With RPBE//rev-vdW-DF2, we obtain for the reaction RuI3* → RuI2* + I* on Ru/Si-terminated CsCl-type RuSi(110) (remark: this method puts whole depositions too far uphill) a reaction energy relative to isolated adsorbed species, without coadsorbate interactions of -0.19 eV.

With LAK on r2SCAN geometries, we obtain for an O atom (bonded to 3 Ga; 3.16 Å from the defect) at an O vacancy holding one H (charge +1; as H on metal; the missing O was bonded to 3 Ga; nearest metals Ga at 1.7 Å, Ga at 1.9 Å, Ga at 2.5 Å, Ga at 3.1 Å and Ga at 3.5 Å) in non-crystalline Ga2O3 (remark: such values missed their lab check; a learned potential made the glass) a ¹⁷O quadrupole coupling constant (C_Q) of 5.62 MHz.

With r2SCAN+rVV10//rev-vdW-DF2, we obtain for adsorbed MoOCl on silicon-terminated MoSi2(10-11) (hexagonal polymorph) (remark: the same calculation in rev-vdW-DF2 missed its lab check on binding energies) a ΔG_ads (harmonic approximation, 200 °C, 10 Pa) of -3.81 eV, a ΔG_ads (harmonic approximation, 300 °C, 10 Pa) of -3.50 eV and a ΔG_ads (harmonic approximation, 400 °C, 10 Pa) of -3.20 eV.

Calculations on the reaction O-H* + SiPh(OMe)3 → O-SiPh(OMe)2* + MeOH (SiPh(OMe)3 = trimethoxy(phenyl)silane) on SiOCH model surface of methylated a-SiO2 (2.8 Si-CH3/nm², 1.4 OH/nm²) (supercell area 1.45 nm², p_gas = 10 Pa) with transition-state theory on optB88-vdW//r2SCAN+rVV10 (remark: not checked against measurements; one patch of a glass that a learned potential made; the slab may have a lower form) yield an Ea,des of the gaseous product at 250 °C (Arrhenius) of 0.44 eV and a log10(k_des/s⁻¹) of the gaseous product at 250 °C of 11.2.

With rev-vdW-DF2, we obtain for GeH4 adsorbate on the clean (110) surface of tantalum (coverage 0.81 per nm², reacted: split into GeH (on Ta) and 3 × H (on Ta), 3 Ge-H bonds opened) (remark: the same calculation in r2SCAN+rVV10 missed its lab check) a reactive chemisorption energy, gas-phase reference (negative = exothermic) of -4.78 eV.

Calculations on an O atom (bonded to 1 In and 2 Ga; 3.77 Å from the defect) at interstitial H (charge +1; as a hydroxyl; nearest metals Ga at 2.4 Å, In at 2.6 Å, In at 2.6 Å, In at 2.9 Å and In at 3.2 Å) in amorphous In-Ga oxide (In:Ga = 1:1) with HSE06 on r2SCAN geometries (remark: such values missed their lab check; a learned potential made the glass; the sign means little, as η is near 1) yield a ¹⁷O quadrupole coupling constant (C_Q) of 3.72 MHz.

Calculations on a vacancy–Ti defect pair (V_O–Ti_Hf) in monoclinic hafnium(IV) oxide (net charge -1, electron spin 1/2, host O site with 3 bonds to Hf averaging 2.08 Å, symmetry close to C1) with r2SCAN on HSE06 geometries yield a net unpaired spin on all hafnium atoms combined of -0.11 electrons, a net unpaired spin on all oxygen atoms combined of 0.07 electrons and a net unpaired spin on all titanium atoms combined of 1.03 electrons.

With optB88-vdW//rev-vdW-DF2, we obtain for RuOF on Zn/Ru(0001) at an Zn precoverage of 13.8 atoms/nm² (surface cell area 1.02 nm²) (remark: the same calculation in rev-vdW-DF2 missed its lab check on clean surfaces) a ΔE_ads (negative for stable adsorption) of -5.60 eV and a change in adsorption energy relative to the clean surface (positive = weaker binding) of -0.70 eV.

With rev-vdW-DF2//r2SCAN+rVV10, we obtain for the reaction Si3H8(g) + H* → SiH3* + Si2H6(g) (exchange with a surface group; the molecule's Si atom gives one of its own H atoms to the leaving group, and takes the surface's) at a surface Si atom on strained Si(001)-2x1:H (+3.0% in-plane, negative for compression) (2.51 nm² surface cell) (remark: not checked against measurements) an activation barrier relative to the adsorbed state of 1.76 eV, a ΔE‡ measured from the infinitely separated reactants of 1.29 eV, an Eb,rev referenced to the adsorbed products of 1.80 eV and a ΔE‡_overall, largest rise from any state to a subsequent one, desorption step included of 1.76 eV.

Calculations on gaseous GaCl2(NMe2) (name: dichloro(dimethylamido)gallium) with ωB97M-V//ωB97X-D3(BJ) yield a vertical IE of 8.81 eV.

With rev-vdW-DF2, we obtain for adsorbed Nb(CO) on Si-terminated NbSi2(10-12) (remark: this method missed its lab check; the surface itself rearranges) a formation energy referenced to solid Nb and gas-phase CH4, H2O and H2 of 1.13 eV.

Calculations on the gas-phase reaction Hf(N(CH3)2)3Cp + cyclo[OSiH2OSiH2] → Hf(OSiH2OSiH2N(CH3)2)(N(CH3)2)2Cp (second reactant: a molecular model of a siloxane ring of two Si; surface modeled: silica) with PW6B95-D3(BJ)//ωB97X-D3(BJ) (remark: not checked against measurements) yield a ΔHTS (298 K, singlet, step 2 of 2, vs. separated reactants) of -119.1 kJ mol⁻¹.

With CCSD(T)//ωB97X-D3(BJ), we obtain for the gas-phase dissociative ionization e⁻ + FCN → CF⁺ + N + 2 e⁻ (parent molecule: cyanogen fluoride) a thermodynamic threshold (T = 0 K) of 16.20 eV.

Calculations on gaseous [SrF2]2 with PBE0-D3(BJ) yield a permanent electric dipole moment of 11.30 D, a highest occupied molecular orbital (HOMO) energy of -7.93 eV, a calculated HOMO-LUMO energy gap of 6.20 eV, an E_ZPVE of 17.7 kJ mol⁻¹, a S° at T = 298 K of 393 J/(mol K) and a harmonic frequency of the strongest IR band of 371 1/cm.

With DD-PBE0, we obtain for substitutional F at the O site in low-density amorphous InGaZnO4 (ρ = 4.75 g/cm³) (O site, d(Ga–O) = 1.83, 1.85 Å and d(Zn–O) = 1.90 Å in the defect-free cell) (remark: a learned potential made the glass; not checked against measurements; one site in one model) an incorporation energy of ½F2 into the O vacancy (initial charge 0, final charge +1, Fermi energy at the CBM, negative if exothermic) of -3.82 eV and an incorporation energy of ½F2 into the O vacancy (initial charge +2, final charge +1, Fermi energy at the CBM, negative if exothermic) of -5.82 eV.

Calculations on phosphorus replacing aluminum at the 60-degree (1/2)⟨110⟩ dislocation in aluminium (#225) (b = 1/2⟨110⟩, ξ ∥ ⟨110⟩, (111) glide plane, defect repeated periodically every 8.5 Å along the line) with RPBE on PBEsol geometries (remark: the same calculation in r2SCAN missed its lab check) yield an Eb to the dislocation, positive if attractive of 0.34 eV.

With RPBE//r2SCAN+rVV10, we obtain for the etch reaction Mo(s) + 3 Hacac(g) → Mo(acac)3(g) + 1.5 H2(g) of Mo (bulk) (Im-3m) (remark: only r2SCAN+rVV10 has a lab check's verdict) a ΔE_rxn per atom removed (overall reaction) of -0.05 eV.

Calculations on an O atom (neighbours Zn at 1.94 Å (which has 5 O), Zn at 1.99 Å (4 O), Zn at 2.00 Å (4 O), Zn at 2.01 Å (4 O)) in amorphous ternary oxide containing indium and zinc in a mole ratio of 1 to 3 (quenched, defect-free, sample ID 3, 1 eV broadening applied, energy calibrant: measured ZnO peak) with r2SCAN with half a core hole (remark: such values missed their lab check; a learned potential made the glass) yield an O K-edge onset energy (σ = 0.25 Mb) of 532.09 eV, an O K-edge XAS centroid (528–548 eV) of 538.66 eV, a position of the 1st of 2 absorption peaks at the O K edge of 536.2 eV and an O K-edge absorption peak energy (2nd of 2 peaks) of 542.9 eV.

With r2SCAN+rVV10, we obtain for the Mo(110)/wz-AlN(0001)/Mo(110) heterostructure under short-circuit conditions (6 cation layers, mismatch taken up by straining the bcc Mo, abrupt interfaces, no domain walls) (remark: the same calculation in HSE06 missed its lab check; the film is so thin that its interfaces distort its middle) an electron barrier height for polarization directed away from the interface of 2.28 eV, an electron barrier Φe at the interface with positive bound polarization charge of 2.92 eV, a depth of the valence-band maximum below the electrode Fermi level (P away from the interface) of 2.67 eV and an EF − EV at the interface that the polarisation points towards of 2.03 eV.

With RPBE//rev-vdW-DF2, we obtain for the reaction IrCp(CO)* → Ir(CO)* + (Cp)* on Ir(211) (remark: no saddle, as the path falls straight to the products) a maximum energy along the proposed reaction path, relative to the adsorbed reactant of 0.34 eV.

With LDA, we obtain for perovskite SrHfO3 with 1 substitutional Ca_Hf and 1 V_O in 8 formula units (most stable configuration found, fully relaxed, P1 symmetry, pseudocubic a ≤ b ≤ c, clamped single-domain values at 0 K) (remark: not checked against measurements; the cell is polar, so this may be a frozen ferroelectric's response) an εr along a between E = −1 and +1 MV/cm of 33.4, an induced dipole moment per unit volume along a at 1 MV/cm (stiffer bias polarity) of 2.76 μC/cm2, a dielectric energy density under 1 MV/cm applied in the less polarizable sense along a of 1.36 J/cm³, an induced polarization P_ind (1 MV/cm, E ∥ a, softer sense) of 2.98 μC/cm2 and an energy stored per unit volume at 1 MV/cm along a, in the more easily polarised sense of 1.49 J/cm³.

With ωB97M-V/SMD//B3LYP-D4, we obtain for the aqueous Si(OH)F2-OSiH3 + HF reaction (Si–O cleavage, SiO2 cluster model) (3 additional explicit H₂O, etchant at 1 mol L⁻¹, associative reaction path) (remark: this method missed its lab check) a gas-phase electronic term ΔE‡_gas of the Gibbs energy of activation at 25 °C of -9.0 kJ mol⁻¹, a continuum solvation term of the activation Gibbs energy ΔG‡ at 25 °C of -11.7 kJ mol⁻¹, a zero-point energy contribution to the Gibbs free energy of activation at 25 °C of 4.5 kJ mol⁻¹, a ΔH_therm contribution to ΔG‡(25 °C) of -1.1 kJ mol⁻¹ and an entropic contribution (−TΔS‡) to the Gibbs free energy of activation at 25 °C of 52.4 kJ mol⁻¹.

With r²SCAN, we obtain for a +2 charged peroxide defect (self-trapped holes) in amorphous indium gallium zinc oxide (In:Ga:Zn = 3:1:2) (residing within a few Å of an O atom with states at the top of the valence band, original first shell: 1 Zn at 1.96 Å, 2 In at 2.05 and 2.07 Å) (remark: a learned potential made the glass; not checked against measurements, and a related check on crystals missed; one site in one model; the holes would rather be in the valence band) a trap depth Ec − Et (+2/0) of 1.18 eV and a trap level Et − Ev (+2/0) of -0.11 eV.

With LDA, we obtain for N-doped anatase TiO2 with 1 N on the O sublattice and 1 H at interstitial sites per 16 f.u. (most stable arrangement identified, cell fully relaxed at 0 GPa) (remark: the same calculation in r2SCAN+rVV10 missed its lab check; the rutile cell can't hold a distortion that may lower it; these methods wrongly put other TiO2 phases below rutile) an energy with the rutile phase taken as zero of -37.2 meV per formula unit.

Calculations on the gas-phase dissociation PhCOOH⁺ → C7H5O (SMILES O=[C]c1ccccc1) + OH⁺ (parent molecule: benzoic acid) with ωB97M-V//ωB97X-D3(BJ) (remark: not checked against measurements) yield a 0 K dissociation energy of 8.37 eV.

With r2SCAN+rVV10//rev-vdW-DF2, we obtain for rock-salt titanium(III) nitride (remark: not checked against measurements) a free energy of formation at 200 °C from solid titanium and N2 gas at 1 bar, with harmonic phonons of -1.798 eV/atom, a free energy of formation at 300 °C from solid titanium and N2 gas at 1 bar, with harmonic phonons of -1.749 eV/atom and a free energy of formation at 400 °C from solid titanium and N2 gas at 1 bar, with harmonic phonons of -1.701 eV/atom.

Calculations on Mn5Si3-type Y5Si3 (DFT-r2SCAN optimised crystal structure) with r2SCAN + Boltzmann transport with a constant mean free path (remark: this method missed its lab check) yield an initial slope dρ_H/dB of the ordinary Hall resistivity for B ∥ a at 295 K (negative if electron-like) of -8.39 ×10⁻¹⁰ m³/C, an ordinary part of the weak-field Hall coefficient at 295 K for H//c (RH < 0 if electron-like) of -31.1 ×10⁻¹⁰ m³/C and a direction-averaged ordinary low-field Hall coefficient RH at 295 K (negative for electrons) of -16.0 ×10⁻¹⁰ m³/C.

With HSE06, we obtain for substitutional hydrogen on an oxygen site, H_O, in amorphous indium gallium zinc oxide (In:Ga:Zn = 10:1:1) (mean over 3 sites with 2 In and 1 Ga nearby) (remark: a learned potential made the glass; not checked against measurements) an energy of reaction per H for incorporation of H from H2 gas into the vacancy, q = 0 before and +1 after filling, EF at CBM (negative = exothermic) of -0.60 eV and an energy of reaction per H for incorporation of H from H2 gas into the vacancy, q = +2 before and +1 after filling, EF at CBM (negative = exothermic) of -0.20 eV.

Calculations on near-interface V_O for SiO2 on the polar c-plane faces of 4H-SiC (5.0 Å into a-SiO2 from interface 1, SiO2/4H-SiC(0001) (Si face), 2 Si neighbors) with HSE06 (remark: one site in one model; one charge is only metastable; this method missed its lab check) yield an Et − Ev (+1/0), a-SiO2 of 1.74 eV and a trap depth below the conduction band of amorphous SiO2, +1/0 transition of 5.73 eV.

With LDA, we obtain for HfO2 in the tetragonal P42/nmc structure with Ba replacing 9.38% of the cations, charge-balanced by vacancies on 4.69% of the O sites (fully relaxed, single Hf29Ba3O61 SQS) (remark: the same calculation in r2SCAN+rVV10 missed its lab check; the tetragonal cell is distorted, and is tetragonal only on average) a ⟨ε^S⟩, static relative permittivity of 29.4, a lowest eigenvalue of the clamped static dielectric tensor of 23.6, an intermediate principal component of the static permittivity tensor (clamped) of 27.5 and a highest principal static relative permittivity at constant strain of 37.1.

Calculations on Se-site Si (Si_Se) in As1 Ge1 Se1 (#52) with HSE06 (remark: a further charge may be stable) yield a max. stable charge state q of 2 e and a lowest thermodynamically stable charge state of -2 e.

With r2SCAN on r2SCAN+rVV10 geometries, we obtain for a freestanding (001)-oriented tetragonal Hf0.5Zr0.5O2 (P42/nmc) thin film with a thickness of 4 cation layers (3.6 x 3.6 x 5.2 Å reference cell for hkl, interleaved Hf and Zr planes, top and bottom surfaces each with 2 H2O adsorbed per 26 Å² cell) (remark: the same calculation in r2SCAN+rVV10 missed its lab check; it may have no barrier to the lower form; only metastable) an E_surf (mean of both faces, relative to the crystal and free H2O at 0 K) of 0.0 J m⁻² and an integral adsorption energy per H2O, starting from the uncovered film (negative for exothermic uptake) of -1.146 eV.